Computed values

a-InGaZnO4 at a low density of 4.75 g/cm³, O atom (bonded to 1 In and 2 Ga; 2.71 Å from the defect) at interstitial H (charge -1; as a hydroxyl; nearest metals Zn at 2.3 Å, Ga at 2.3 Å, In at 2.6 Å, In at 2.8 Å and In at 2.8 Å)
functional: LAK on r2SCAN geometries
remark: such values missed their lab check; a learned potential made the glass; it may ionize in a larger cell; metals trap two of the electrons, and in HSE06 such forms are almost never as stable as charge +1; includes a lasting rearrangement of the glass
quadrupole coupling C_Q of ¹⁷O: 5.10 MHz